{"formula": "Cs3RbSe2", "sg": "#69", "xc": "SevenNet-0+D3(BJ) (machine-learned potential)", "volume per atom [Å³ per atom]": 48}
{"formula": "YZr2Au3", "sg": "#123", "xc": "PBEsol", "volume per atom [Å³ per atom]": 20}